Q: What does HSE06 give for F on O's site next to Ti on Hf's site in monoclinic HfO2 (space group P21/c) (charge 0, spin 1/2, on the O site with 3 Hf at a mean 2.08 Å, about C1 symmetry, nucleus: F with 2 Hf at 2.12 to 2.24 Å and 1 Ti at 2.21 Å, part of the defect, 2.21 Å from the atom with the most spin) (remark: in a test radical the isotropic part was over 25% off the all-electron value)?
A: The Fermi contact hyperfine constant for ¹⁹F is 0.54 MHz and the anisotropic hf coupling A_aniso of ¹⁹F (A∥ = A_iso + 2A_aniso) is 12.0 MHz.